Computed values

## F8Rb3Ta (P63mc)
r2SCAN results
principal component of the electric field gradient at the rubidium site: -3.38 ×10²¹ V/m²
EFG asymmetry parameter η at the Rb site: 0.06
Rb quadrupolar coupling magnitude: 10.9 MHz
highest NQR transition frequency for Rb: 5.47 MHz
principal component of the electric field gradient at the tantalum site: -11.3 ×10²¹ V/m²
EFG asymmetry parameter η at the Ta site: 0.00

## C8H13NO2 (P21)
r2SCAN+rVV10 results
effective mass of electrons along the crystallographic a axis: 2.9 m0
effective electron mass in the b direction: 6.3 m0
out-of-plane (⊥ ab) electron effective mass m*: 20 m0